Calculated properties

PBE+U gives K2Ni4O7Zn2 (P4_2/mnm) a magnetic moment of 0.0 μB per atom.
HSEsol gives BN2Sc (P3m1) a calculated E_gap of 3.2 eV.
DFT (PBE) gives h-MgO (P6_3/mmc) a lowest zone-centre optic mode frequency (negative when imaginary) of 287.5 cm^-1, a mean clamped-ion dielectric constant of 2.977, a static refractive index n(0) averaged over directions of 1.725 and a double refraction (ne − no) of 0.006. Experiment gives MgO (Fm-3m) an electronic permittivity of 3.01 (295 K, from oscillator fit to reflectance, infrared reflectance) and a refractive index of 1.66 (polycrystal, at 4300 nm, hot-pressed).
DFT (PBEsol) predicts that HgMgSeTe (R3m) has a cell volume per atom of 31 Å^3/atom.
MACE-MPA-0 (machine-learned potential) predicts that S5Se3Sn4 (R3m) (biaxially strained by -1.6% in the (0001) plane) has a total energy per atom referenced to zero strain of 3.650 meV/atom and a mean in-plane normal stress in the tension-positive convention of -1.464 GPa.
LAK gives GeO4Si (P321) (remark: doubtful: it includes the strain energy of another functional's geometry) a formation enthalpy of -2.4 eV atom⁻¹.
DFT (PBE) predicts that a two-dimensional (2D) nanosheet of Br2LaZr (biaxially strained in plane by +3.6%) has a mean nearest-neighbor separation of 2.950 Å, a distance between the outermost atomic planes of 6.515 Å, a minimum first-shell distance around Br of 2.844 Å and a longest Br–neighbour distance in the first coordination sphere of 3.057 Å.
SevenNet-l3i5 (machine-learned potential) gives CoCs2F6Na (R-3m) a cell volume per atom of 17 Å^3/atom.
LAK predicts that a sheet of MoSe2 (remark: without LO-TO splitting) has a highest Γ-point phonon frequency of 350 cm^-1.
DFT (PBEsol) gives Al12Mo2NbTa (Pmmm) (uniaxial strain ∥ [100]: -3.6%, transverse dimensions constant) a DOS within ~0.4 eV of EF of 0.363 states/eV per atom, a total energy per atom referenced to zero strain of 14.61 meV/atom and a tension-positive uniaxial stress of -8.803 GPa.
DFT-LDA predicts that CuAl2-type NiZr2 (uniaxial strain ∥ [100]: -4.5%, transverse dimensions constant) has a DOS within ~0.2 eV of EF of 1.011 states/eV per atom.
DFT (PBE) predicts that Al3PAs2 (P3m1) (+3% shear strain between [11-20] and [0001]) has a harmonic mean of the directional hole effective masses of 0.289 m_0, a total energy per atom referenced to zero strain of 2.365 meV/atom and a shear stress of 1.116 GPa.
rev-vdW-DF2 predicts that h-BN (P63/mmc) (-2% biaxial strain in the (0001) plane) has a lattice parameter a of 2.461 Å, a lattice parameter c of 6.563 Å, a ρ of 2.393 g/cm³, a mean nearest-neighbor separation of 1.421 Å, a minimum first-shell distance around B of 1.421 Å and a longest B–neighbour distance in the first coordination sphere of 1.421 Å. Measurements on unstrained BN (graphite-like, P63/mmc) find a density of 2.25 g/cm³ (crystal specific gravity). Measurements on unstrained BN (hexagonal (h-BN), P63/mmc) find a = 2.5, c = 6.66 Å.
MACE-MPA-0 (machine-learned potential) predicts that CdCu5O6 (P3m1) (at 8 GPa) (remark: doubtful: it relaxed to a cell whose proportions differ from the given one's by over 8%) has a cell volume per atom of 12 Å^3/atom.
DFT (PBEsol) predicts that Cd3S3SeZn (R3m) (biaxially strained by +1.6% in the (10-10) plane) (remark: without LO-TO splitting) has a highest Γ-point phonon frequency of 282 cm^-1.
DFT (PBE) predicts that Bi4Ni3 (C2/m) (biaxially strained by +1% in the (001) plane) has a lattice parameter a of 13.15 Å, a lattice parameter b of 4.227 Å, a lattice parameter c of 5.711 Å, a ρ of 11.07 g/cm³, a mean nearest-neighbor separation of 2.749 Å and a minimum first-shell distance around Bi of 2.724 Å.